Calculated properties

Calculations on TaCrC (space group P3m1) (+1.5% biaxial strain in the (11-20) plane) with PET-OMat-S (machine-learned potential) yield a strain energy Es of 7.593 meV/atom and an average of the two in-plane principal stresses (tension taken as positive) of 6.496 GPa. With r²SCAN+rVV10, we obtain for Li2HfCl6 (space group R-3) (-2% uniaxial strain along [11-20]) a strain energy Es of 1.378 meV/atom and a uniaxial tensile stress (negative in compression) of -1.016 GPa. With GGA-PBEsol, we obtain for In7P2As2Sb3 (space group R3m) (+1.2% uniaxial strain along [0001]) a strain energy Es of 1.077 meV/atom and a uniaxial tensile stress (negative in compression) of 0.960 GPa. Calculations on BeZn3Te4 (space group P-43m) (-0.75% biaxial strain in the (111) plane) with SevenNet-l3i5 (machine-learned potential) yield a strain energy Es of 0.984 meV/atom and an average of the two in-plane principal stresses (tension taken as positive) of -0.761 GPa. Calculations on wurtzite zinc oxide (space group P63mc, hexagonal) (uniaxial [1-100] strain of +1%) with r²SCAN+D3(BJ) yield a strain energy Es of 0.425 meV/atom and a uniaxial tensile stress (negative in compression) of 1.174 GPa. Calculations on BiAsO4 (space group I41/a) (-1% biaxial strain in the (110) plane) with LDA yield a strain energy Es of 1.635 meV/atom and an average of the two in-plane principal stresses (tension taken as positive) of -2.098 GPa. With r²SCAN, we obtain for Cu2InGaSe4 (space group I-4) (-1% uniaxial strain along [110]) a strain energy Es of 0.541 meV/atom and a uniaxial tensile stress (negative in compression) of -0.756 GPa. With EAM (force field), we obtain for FePtNi10 (space group C2/m, monoclinic) (uniaxial ε_[010] = -2.4%, ε⊥ = 0) a strain energy Es of 4.907 meV/atom and a uniaxial tensile stress (negative in compression) of -5.995 GPa. Calculations on HfSiO4 (space group I41/amd) (+2% biaxial strain in the (001) plane) with MACE-MPA-0+D3(BJ) (machine-learned potential) yield a strain energy Es of 10.37 meV/atom and an average of the two in-plane principal stresses (tension taken as positive) of 7.184 GPa. Calculations on L12 Pt3Ni (space group Pm-3m) (+6.75% shear strain between [110] and [001]) with r²SCAN (remark: doubtful: the cells may be in different spin or electronic states, so their differences needn't come from the stated change) yield a strain energy Es of 12.11 meV/atom. Calculations on Al3BP3As (space group Pmm2) (-0.5% biaxial strain in the (001) plane) with GGA-PBEsol yield a strain energy Es of 0.456 meV/atom and an average of the two in-plane principal stresses (tension taken as positive) of -0.766 GPa. With GGA-PBEsol, we obtain for ordered Cd0.75Zn0.25Se0.25Te0.75 (space group R3m, rhombohedral) (biaxial ε∥ = -2.25%, (10-10) plane) a strain energy Es of 7.046 meV/atom and an average of the two in-plane principal stresses (tension taken as positive) of -1.627 GPa. With r²SCAN, we obtain for Mg2AgAlSe4 (space group I-42m, tetragonal) (biaxial ε∥ = +0.8%, (001) plane) a strain energy Es of 0.497 meV/atom and an average of the two in-plane principal stresses (tension taken as positive) of 0.383 GPa. Calculations on tellurium (space group P3121, trigonal) ([0001]–[1-100] shear strain: +1.5%) with optB88-vdW yield a strain energy Es of 0.847 meV/atom and a shear stress σs of 0.534 GPa. Calculations on Sc2ZnIn (space group P4/mmm, tetragonal) ([100]–[001] shear strain: +2.25%) with SevenNet-l3i5 (machine-learned potential) yield a strain energy Es of 0.876 meV/atom and a shear stress σs of 0.602 GPa. With r²SCAN, we obtain for anticotunnite lithium oxide (uniaxial [100] strain of +1.6%) a strain energy Es of 0.729 meV/atom and a uniaxial tensile stress (negative in compression) of 2.957 GPa.